Calculations on Zr in place of one Pt atom 1.0 Å below the Si-terminated PtSi(011) surface (axes b < a < c) with rev-vdW-DF2 yield a height of Zr relative to the top atomic plane of the clean surface of -0.31 angstrom, an off-centre displacement of the zirconium atom of 0.68 angstrom, a closest zirconium–silicon contact distance of 2.60 angstrom, a closest zirconium–platinum contact distance of 2.84 angstrom, a Zr Bader charge of 1.40 e and a largest shift in a host atom's position of 0.29 angstrom.

Calculations on an O atom (bonded to 2 In and 2 Zn; 3.82 Å from the defect) at an O vacancy (charge 0; the missing O was bonded to 1 In and 2 Zn; nearest metals Zn at 1.6 Å, Zn at 1.6 Å, In at 2.1 Å, Zn at 2.8 Å and In at 3.0 Å) in amorphous phase of In-Ga-Zn-O with 1:1:2 cation stoichiometry with HSE06 on r²SCAN geometries (remark: such values missed their lab check; a learned potential made the glass) yield a ¹⁷O NMR quadrupolar coupling parameter C_Q of 2.36 MHz.

With r²SCAN+rVV10, we obtain for the reaction 1/2 O2(g) → O(surface) on 19.6 O atoms nm⁻² on initially bare Si<sub>0.5</sub>Ge<sub>0.5</sub>(100) with p(2×2) buckled dimers (in-plane supercell area: 1.23 nm2) (remark: this method missed its lab check on metals; a rebuilt layer, which a real surface needn't reach; one random arrangement of the alloy) a mean energy of reaction for building up this coverage from zero of -4.10 eV and a mean ΔE<sub>rxn</sub> from 13.1 nm⁻² up to this coverage of -3.90 eV.

Calculations on Al on Zr's site next to Ga on Zr's site in monoclinic ZrO2 (P21/c) (charge -1, spin 1/2, about C1 symmetry, nucleus: O with 1 Ga at 1.91 Å and 2 Zr at 2.13 to 2.19 Å, 2.56 Å from the atom with the most spin) with HSE06 hybrid DFT (remark: this charge is never the stable one) yield a smallest-magnitude principal value of the ¹⁷O hyperfine tensor of -3.68 MHz, a ¹⁷O A-tensor eigenvalue of intermediate magnitude of -4.08 MHz, a largest-magnitude principal value of the ¹⁷O hyperfine tensor of -41.6 MHz and a core contribution to the ¹⁷O Fermi contact term of 10.3 MHz.

With RPBE ΔSCF on r²SCAN+rVV10 geometries, we obtain for a Cl atom (bonded to Si of the surface) of reacted NbCl5 (split into Cl3Nb (on Ni and Si), Cl (on Si) and Cl (on Ni and Si)) on bare NiSi(010), in the setting Pnma, whose b is the shortest axis (coverage 0.89 per nm²) (remark: its lab check passed, but had no case like this; the thin slab distorts; the surface is metastable, as it has a lower form; other products may be lower) an E<sub>B</sub>(Cl 2p3/2) (E<sub>F</sub> = 0, calibrated to one experimental line) of 198.35 eV.

With RPBE ΔSCF on r²SCAN+rVV10 geometries, we obtain for a surface Ru atom (bonded to 9 Ru, and to O and C of the adsorbate; level with the adsorbate-free surface's top heavy atom; one of 3 alike) beside intact adsorbed Cr(CO)6 on bare (0001)-oriented ruthenium surface (coverage 0.99 × 10¹⁴ cm⁻²) (remark: its lab check passed, but had no case like this; at best metastable, as a reacted form is lower) an E<sub>B</sub>(Ru 3d5/2) (E<sub>F</sub> = 0, calibrated to one experimental line) of 279.95 eV and a XPS chemical shift of Ru 3d5/2 from the substrate component of -0.04 eV.

With G0W0@ωB97X-D3(BJ)//ωB97X-D3(BJ), we obtain for gaseous MoF5(SMe) (name: pentafluoro(methanethiolato)molybdenum) (remark: not checked against measurements) a vertical ionization energy from occupied level 19 (counted from the HOMO, degenerate levels as one) of 21.5 eV, a vertical ionization energy from occupied level 20 (counted from the HOMO, degenerate levels as one) of 25.4 eV, a vertical ionization energy from occupied level 21 (counted from the HOMO, degenerate levels as one) of 35.9 eV and a vertical ionization energy from occupied level 22 (counted from the HOMO, degenerate levels as one) of 36.8 eV.

Calculations on a nearest-neighbor S<sub>As</sub>–N<sub>As</sub> pair in zinc-blende gallium(III) arsenide (F-43m) (charge 0, spin 1/2, about Cs symmetry, nucleus: N with 4 Ga at 2.04 to 2.08 Å, part of the defect, 2.08 Å from the atom with the most spin) with HSE06 hybrid DFT (remark: this charge is never the stable one; probably depends on the cell's size) yield a p contribution to the site's PAW-sphere spin magnetisation of 0.032 electrons.

With PBEsol on HSE06 geometries, we obtain for W<sub>Ga</sub> in beta-gallium(III) oxide (C2/m) (charge 0, spin 3/2, on the Ga site with 6 O at a mean 2.00 Å, about Cs symmetry, nucleus: W with 6 O at 2.07 to 2.14 Å, part of the defect and with the most spin) (remark: transition-metal guests' couplings missed their lab check; the orbital term is left out, and may be large; the isotropic part lacks core polarization) an anisotropic ¹⁸³W hyperfine coupling constant b (A∥ = a + 2b) of 0.12 MHz.

Calculations on a surface O atom (bonded to Ga, and to Si of the adsorbate; 0.4 Å above the adsorbate-free surface's top heavy atom) beside the adsorbed product of the step O-SiCl3* + H2O → O-SiCl2(OH)* + HCl (earlier: SiCl4 binds at O-H and loses Cl as HCl) on am-InGaZnO<sub>4</sub> with a surface OH concentration of 6.9 per nm² (coverage 0.86 × 10¹⁴ cm⁻²) with r²SCAN on r²SCAN+rVV10 geometries (remark: one small patch, and a learned potential made the glass; the surface is metastable, as it has a lower form; the product may have lower forms) yield a ground-state partial charge on O from Bader analysis of -1.47 e and a Bader charge on core-ionised O, counting the hole's positive charge of -0.83 e.

With HSE06 on r²SCAN geometries, we obtain for an O atom (bonded to 1 In and 2 Zn; 3.85 Å from the defect) at interstitial H (charge +1; as a hydroxyl; nearest metals Ga at 2.7 Å, Ga at 2.7 Å, In at 2.8 Å, In at 2.8 Å and In at 3.0 Å) in amorphous In-Ga-Zn oxide (In:Ga:Zn = 4:1:1) (remark: such values missed their lab check; a learned potential made the glass) a ¹⁷O NMR quadrupolar coupling parameter C_Q of 5.49 MHz.

Calculations on polar orthorhombic (Pca21) Hf0.5Zr0.5O2 with Y on 6.25% of the cation sites and P on 6.25% of the cation sites (stress-free, one quasi-random Hf14Zr14Y2P2O64 cell, uniform polarization reversal with oxygen crossing the cation planes, through Pbcm) with r²SCAN+rVV10 yield a saddle-point volume per cation site of 33.12 Å3 and a calculated electronic band gap (at the transition state) of 4.11 eV.